Calculated properties

| formula | symmetry | case | method | remark | result |
|---|---|---|---|---|---|
| SiC (silicon carbide) | P6$_{3}$mc | wurtzite structure | DFT-r2SCAN | - | Si Bader charge in its SiC_4 coordination unit 2.77 e; C Bader charge in its CSi_4 coordination unit -2.77 e |
| Si$_{3}$N$_{4}$ (amorphous, surface F: 4.3 nm⁻², surface NH: 4.3 nm⁻²) | - | etch step F2(g) → F (on a further H) + F (on a further Si), with the surface's N-Si and Si-N and N-H and Si-N parted, which frees HF, with the surface's N-Si, N-Si and N-N formed (the first reaction of F2 near the Si-N back bond (to *NH) of (*N)2(*NH)SiF), at a site with one Si that starts bonded to F at 1.59, N at 1.69, N at 1.80 and N at 1.84 Å, 1.16 nm² cell | HSE06-D3(BJ)//r²SCAN+rVV10 | not checked against measurements; its edge-sharing tetrahedra may be unusually reactive; one patch of a glass that a learned potential made; one site of one small amorphous model; other bonds change too; the surface is metastable, as it has a lower form | E(product) − E(separated reactants) -3.47 eV |
| MoF6* + SiI3* → MoF5* + SiFI3* on the Mo/Si-terminated tetragonal MoSi2(110) surface | - | - | harmonic transition-state theory on rev-vdW-DF2 | this method missed its lab check on barriers; the path may rise further; only an estimate, as no saddle converged | lg(k$_{f}$/s⁻¹) at 200 °C, site-normalised, unit coverages 9.0; lg(k$_{f}$/s⁻¹) at 300 °C, site-normalised, unit coverages 9.7; lg(k$_{f}$/s⁻¹) at 400 °C, site-normalised, unit coverages 10.2; base-10 logarithm of the per-site reverse rate constant in s⁻¹ at 300 °C and unit coverages -7.2 |
| zincblende gallium(III) arsenide | F$\bar{4}$3m | S–Si defect pair ($\mathrm{S_{As}}$–$\mathrm{Si_{Ga}}$), charge 0, C3v symmetry, atom: the defect's Si, with 3 As as neighbours | DFT-r2SCAN | - | largest wavenumber from the one-atom partial Hessian (rest of the lattice frozen) 281 cm⁻¹; ν̃_E (intermediate-stiffness axis, all other atoms fixed) 279 cm⁻¹; lowest vibrational wavenumber from the single-atom partial Hessian (all other atoms frozen) 257 cm⁻¹ |
| HfO$_{2}$ (hafnia) | Pca2$_{1}$ | C replacing O, on the O site with 4 Hf neighbours at a mean 2.18 Å, net spin 1 μB at charge +3 and 0 μB at charge +2 | DD-r²SCAN | it has rearranged away from the named sites; such values missed their lab check | Franck–Condon shift d$_{FC}$ in charge state +3, from the geometry of charge state +2 1.25 eV; Huang-Rhys parameter for charge state +3, from the relaxed geometry of charge state +2 35; effective phonon energy ħΩ in charge state +3, along the +3/+2 configuration coordinate 31 meV; Franck–Condon shift d$_{FC}$ in charge state +2, from the geometry of charge state +3 1.21 eV; Huang-Rhys parameter for charge state +2, from the relaxed geometry of charge state +3 35; effective phonon energy ħΩ in charge state +2, along the +3/+2 configuration coordinate 30 meV |
| bare diamond(100), with symmetric dimers (2×1) | - | surface C atom (bonded to 3 C, and to O of the adsorbate; 0.1 Å above the adsorbate-free surface's top heavy atom) beside intact adsorbed acetylacetone (enol), coverage 0.99 per nm² | PBEsol ΔSCF on r²SCAN+rVV10 geometries | at best metastable, as a reacted form is lower | E$_{B}$(C 1s) (adsorbate-free surface E$_{vac}$ = 0, calibrated to one experimental line) 291.92 eV; C 1s binding energy shift relative to the substrate peak 0.86 eV |
| breakdown of Al(CH$_{3}$)$_{3}$ already adsorbed on rhodium (100) into Al(CH$_{3}$)$_{2}$* and CH$_{3}$* | - | - | harmonic transition-state theory on optB88-vdW//rev-vdW-DF2 | the same calculation in rev-vdW-DF2 missed its lab check on barriers; it probably has a faster way to split | base-10 logarithm of the per-site reverse rate constant in s⁻¹ at 300 °C and unit coverages 9.7; log10 of the reactive uptake coefficient per gas-surface collision at T = 300 °C 0.0 |
| alpha-cristobalite SiO$_{2}$ (101) surface carrying 4.9 × 10¹⁴ single silanols/cm² | - | band of the bend of CH bonded to two C and Ru (mixed with the C-C stretch of CH bonded to two C and Ru; the 3rd highest in wavenumber of 5 such; 2 modes per cell) at the reacting site before the step O-Ru(C5H5)* + HCOOH → O-Ru(O2CH)* + CpH (earlier: RuCp2 binds at O-H and loses Cp as CpH), 1.6 nm² cell | r²SCAN+rVV10 | not checked against measurements | I$_{IR}$ per cell (E ⊥ surface) 8.4 km/mol |
| argutite (germania) | - | Fe replacing Ge, charge -1, spin 5/2, about D2h symmetry, nucleus: Ge with 6 O at 1.85 to 1.93 Å, 3.42 Å from the atom with the most spin, mean of 4 alike | DD-PBE0 on HSE06 geometries | the isotropic part lacks core polarization | isotropic hyperfine coupling A$_{iso}$ of the ⁷³Ge nucleus -0.68 MHz; ⁷³Ge axial hyperfine parameter b (defined by A∥ = a + 2b) -0.09 MHz |
| amorphous oxide of Ga and Zn in the atomic ratio 2:1 | - | Ga atom (bonded to 5 O; 3.29 Å from the defect) at an O vacancy holding one H (charge -1; as H on metal; the missing O was bonded to 2 Ga and 1 Zn; nearest metals Ga at 1.7 Å, Zn at 2.0 Å, Ga at 2.5 Å, Zn at 3.0 Å and Ga at 3.1 Å) | HSE06 on r²SCAN geometries | such values missed their lab check; a learned potential made the glass; metals trap two of the electrons | nuclear quadrupole coupling constant C_Q of ⁷¹Ga 11.1 MHz |
| the reaction N2H4* → NH2NH* + H* on Mo(110) precovered with 1.8 CH2CHCHCH2 per nm² | - | 1.12 nm² cell | RPBE//rev-vdW-DF2 | the layer has a lower arrangement that the search missed | barrier height from the adsorbed reactant to the transition state 0.52 eV; reverse barrier height, E$_{b}$,rev, from products at infinite separation on the surface 1.70 eV; coverage-induced shift of the transition-state energy from its clean-surface value, both relative to the gas phase 0.28 eV |
| Ga/F co-substituted tetragonal Hf$_{0.5}$Zr$_{0.5}$O$_{2}$ of space group P42/nmc, with Ga on 3.12% of cation sites and F on 1.56% of anion sites | - | stress-free, one quasi-random Zr16Hf15GaO63F cell | DFT (LDA) | not checked against measurements | ⟨ε$_{∞}$⟩ 5.34 |